Computed values

hydroxylated (-111) surface of monoclinic ZrO2 with 4.5 bridging OH groups per nm², surface Zr atom (bonded to 6 O, and to Cl of the adsorbate; 1.5 Å below the adsorbate-free surface's top heavy atom; one of 2 alike) beside intact adsorbed HfCp2Cl2, θ = 0.75 nm⁻²
functional: PBEsol ΔSCF on r2SCAN+rVV10 geometries
remark: its lab check passed, but had no case like this; partly dissociated, with a bond stretched by over 18%; its calibration, in a metal, may not carry over; at best metastable, as a reacted form is lower; a bond of the surface opens; less sure for a transition metal in a compound
BE(Zr 3d5/2) relative to E_vac of the surface prior to adsorption (single-line experimental calibration): 185.87 eV

charge-compensated Er-doped tetragonal HfO2 (P42/nmc) with Er on 6.25% of cation sites and vacancies on 1.56% of O sites, Hf30Er2O63 SQS supercell, one configuration, matched to the polar phase's (111) plane at +2% biaxial strain, own lowest-energy orientation
functional: r2SCAN+rVV10
remark: this method missed its lab check; the tetragonal cell is distorted, and is tetragonal only on average
energy referenced to the polar Pca21 film: 14.0 meV per formula unit